compound; symmetry; system; method; remark; result
La2PtGe3; Pmm2, #25; Ba atom occupying a La lattice site (Ba_La) (next to 10 Ge and 2 Pt), 1 in 8; PET-OMAD-S (machine-learned potential); -; energy of substitution 0.95 eV
Rh4Ge3Si; Pm, #6; -; r²SCAN; -; "unit cell dimension a 5.639 angstrom; b 3.242 angstrom; cell parameter along the c axis 6.441 angstrom"
Cu4Zn2TiGeS8; Pm, #6; -; PBEsol; -; cell volume per atom 18.4 Å³ per atom
Ta4SnC2P; P-6m2; -; PBEsol; -; cell volume per atom 14.3 Å³ per atom
SrAuCuGe2(100) surface; I-4m2, #119; 8.7 Å film; r²SCAN; -; specific surface energy 0.93 J m-2
BaPdP; P213; neutral C interstitial, 24-atom cell; AM05; -; N(E) within ~0.4 eV of EF 0.440 states/eV per atom
CrTiCN(100) surface; P4mm, #99; 10.3 Å film; SevenNet-l3i5 (machine-learned potential); -; specific surface energy 2.32 J m-2
SrMgSn(100) surface; Pnma, #62; 8.1 Å film; SCAN+rVV10; doubtful: it includes the strain energy of another functional's geometry; specific surface energy 1.06 J m-2
KLi2AsBr6; R-3, #148; -; PBEsol; -; "unit cell dimension a 6.677 angstrom; cell parameter along the c axis 23.40 angstrom; D_calc 3.348 g/cm^3; mean nearest-neighbor separation 2.717 angstrom; closest atom–atom distance 2.646 angstrom"
Co3Pd2CuSe8; R3m, #160; Pt atom occupying a Pd lattice site (Pt_Pd) (4-fold site), 1 in 4; r²SCAN+SOC; doubtful: it includes the strain energy of another functional's geometry; energy of substitution 0.34 eV
β-SO3; P21/c, #14; Pt atom occupying a S lattice site (Pt_S), 12.5% Pt; r²SCAN0; -; "calculated widest DOS gap near the Fermi level EF 3.196 eV; calculated occupied-unoccupied gap 3.196 eV; total magnetization of the cell 2 Bohr magnetons; largest local magnetic moment (spin contribution) 0.661 Bohr magnetons"
ScInTe3; Cc, #9; As atom occupying a Te lattice site (As_Te) (next to 1 In and 2 Sc), 1 in 18; r²SCAN+rVV10; -; "unit cell dimension a 4.257 angstrom; b 21.60 angstrom; cell parameter along the c axis 7.062 angstrom; average distance from the dopant site to its 3 nearest neighbors 2.623 angstrom; relative change in volume per atom -1.658 %"
Mg7ReC12; P1, #1; middle pair; HSE06; -; calculated occupied-unoccupied gap 0.000 eV
BaMg2SbBi; P3m1; Te substituting for Sb, 1 in 9; r²SCAN+SOC; -; energy of substitution -0.09 eV
MnAu14Ge; Amm2; neutral Au vacancy (site 5 of 7), 32-atom cell; r²SCAN; -; "N(E) within ~0.4 eV of EF 0.336 states/eV per atom; near-EF spin polarization -4.92 %; largest local magnetic moment (spin contribution) 4.407 Bohr magnetons"
ilmenite-type ZnGeO3; R-3, #148; -; DD-r²SCANH; -; "calculated widest DOS gap near the Fermi level EF 5.617 eV; calculated occupied-unoccupied gap 5.617 eV"
Nb5Ru; P4/mmm, #123; -; PBEsol; -; bulk elastic modulus 208 GPa
Hf2Ti7MnNb2N12; I4mm; middle pair; HSE06; -; "total magnetization of the cell 7.035 Bohr magnetons; largest local magnetic moment (spin contribution) 4.075 Bohr magnetons"
TaSn(001) surface; P213, #198; 5.4 Å film; optB88-vdW; -; specific surface energy 1.11 J m-2
YRu2Ge2; I4/mmm, #139; -; BEEF-vdW; doubtful: it includes the strain energy of another functional's geometry; E_form -0.61 eV/atom
Pd2CuIn; I4/mmm, #139; -; r²SCAN; -; "unit cell dimension a 4.095 angstrom; cell parameter along the c axis 7.263 angstrom; D_calc 10.67 g/cm^3; mean nearest-neighbor separation 2.737 angstrom; closest atom–atom distance 2.737 angstrom"
MnFe2Ge; -; (110) film, about 8 Å thick, with Ru for the outermost Fe; r²SCAN; -; "N(E) within ~0.2 eV of EF 0.813 states/eV per atom; largest local magnetic moment (spin contribution) 3.266 Bohr magnetons"
SnGe4; I41/a; -; PBEsol; -; cell volume per atom 25.0 Å³ per atom
YLuSc2O6; R3; -; HSE06; -; "calculated widest DOS gap near the Fermi level EF 6.289 eV; calculated occupied-unoccupied gap 6.289 eV"
WCo3Al2(110) surface; P4/mmm, #123; 3.9 Å film; HSE06; -; calculated VBM–CBM gap 0.00 eV
Cd6S4SeTe; P1, #1; Mn atom occupying a Cd lattice site (Mn_Cd) (next to 2 S, 1 Se and 1 Te), 1 in 12; mBEEF; doubtful: it includes the strain energy of another functional's geometry; energy of substitution -0.34 eV
TaNbSnO6; Cm, #8; -; BLYP; doubtful; directionally averaged hole effective mass (harmonic mean) 1.940 m₀
LaZrSbO6; P312, #149; N atom occupying an O lattice site (N_O), 16.7% N; PBEsol; -; "total magnetization of the cell 1 Bohr magnetons; largest local magnetic moment (spin contribution) 0.672 Bohr magnetons"
Cs2SnSb2; C2/c; Bi substituting for Sb, 1 in 12; MACE-MPA-0 (machine-learned potential); -; energy of substitution 0.19 eV
CuIn3; P21/m; (010) surface, 3.9 Å film; HSEsol; -; calculated VBM–CBM gap 0.00 eV
YCu4(001) surface; I4/mmm, #139; 6.7 Å film; PBEsol; -; workfunction 3.61 eV
AgHgSI; P212121; (010) surface, 11.3 Å film; r²SCAN; -; specific surface energy 0.13 J m-2